Calculations on trirutile Ta2VO6 with OFR2 (remark: not the ground state) yield a largest atomic spin magnetic moment of 2.356 Bohr magnetons.

With MACE-MPA-0 (machine-learned potential), we obtain for Ca substituting for Ti in LiNbO3-type ZnTiO3 (R3c) (1 in 8) a substitution energy of 4.09 eV.

Calculations on Sc2FeCo3 (P63/mmc, No. 194) with r²SCAN (remark: doubtful) yield a mean atomic volume of 14.0 Å^3/atom.

With r²SCAN+SOC, we obtain for indium at the tin position (In(Sn)) in Ta5VSn2 (P-4m2, No. 115) (1 in 8) a mean density of states in a window of roughly ±0.4 eV centred on E_F of 1.047 states/eV per atom.

Calculations on HfNb2MoC4 (C2/m, No. 12) with AM05 (remark: doubtful: it includes the strain energy of another functional's geometry) yield an E_f of -0.57 eV/atom.

With r²SCAN, we obtain for a (0 1 0)-oriented Ca3Al2Si2 surface (Immm, No. 71) (4.5 Å film) a calculated band gap of 0.00 eV.

With BEEF-vdW, we obtain for a neutral Rh vacancy (site 2 of 2) in TaRu2RhAl2 (P4mm) (48-atom cell, from the pure elements) (remark: doubtful: it includes the strain energy of another functional's geometry) an E_f of 2.87 eV.

With SevenNet-0 (machine-learned potential), we obtain for a neutral Li vacancy in LiScTi2O6 (R3) (40-atom cell, from the pure elements) an E_f of 4.27 eV.

Calculations on the (0001) surface of Au2CuZn4 (R-3m) (20.4 Å film) with GGA-PBEsol yield a surface formation energy of 0.93 J/m^2.

With GGA-PBEsol, we obtain for a (1 1 0)-oriented Y5PdCu4 surface (P4/mmm, No. 123) (9.7 Å film) a surface formation energy of 1.19 J/m^2.

Calculations on CaAuPb2 (P4/nmm, No. 129) with HISS yield a mean density of states in a window of roughly ±0.4 eV centred on E_F of 0.385 states/eV per atom.

Calculations on RuCo2Ni3Al6 (Pmm2, No. 25) with r²SCAN yield a mean density of states in a window of roughly ±0.4 eV centred on E_F of 0.337 states/eV per atom and a spin polarisation near the Fermi level of 14.94 %.

With r²SCAN, we obtain for selenium at the bromine position (SeBr) in hexagonal lanthanum bromide (P63/m, No. 176) (1 in 18) a cell parameter a of 8.069 Å, a unit-cell parameter c of 4.506 Å, a mean distance between the dopant and its 3 nearest neighbours of 3.095 Å and a change in cell volume per atom of 0.411 %.

Calculations on a (11-20)-oriented TaCu2 surface (P6/mmm, No. 191) (8.4 Å film) with vdW-DF3-opt1 (remark: doubtful: it includes the strain energy of another functional's geometry) yield a surface formation energy of 2.57 J/m^2.

With LDA, we obtain for a thin (010)-oriented layer of AuSn4 (about 12 Å thick, with Ge for the outermost Sn) (remark: doubtful) a mean density of states in a window of roughly ±0.2 eV centred on E_F of 0.439 states/eV per atom.

With HSE12s, we obtain for antimony at the niobium position (SbNb) (5-fold site) in BaNb4O6 (Cmmm, No. 65) (1 in 12) a mean density of states in a window of roughly ±0.4 eV centred on E_F of 0.177 states/eV per atom.